DFT results

DFT (PBEsol) gives wurtzite CdS (space group P63mc) (at 4 GPa) a change in volume of -5.581 %. DFT (PBEsol) predicts that carborundum (space group #156) (P = 5 GPa) has a change in volume of -2.142 %. DFT (PBEsol) predicts that hcp rhenium (P = 8 GPa) has a change in volume of -1.892 %. DFT (PBEsol) gives Ti2AlN MAX phase (P = 15 GPa) a change in volume of -7.426 %. DFT (PBEsol) predicts that AlB2-type TaB2 (space group P6/mmm) (at 8 GPa) has a change in volume of -2.372 %. DFT (PBEsol) gives CaMg2As2 (space group P-3m1) (at 3 GPa) a change in volume of -4.969 %. DFT (r2SCAN) predicts that CaC2-type yttrium dicarbide (P = 3 GPa) has a change in volume of -2.459 %. DFT (PBEsol) gives anti-NiAs-type niobium mononitride (P = 8 GPa) a change in volume of -2.209 %.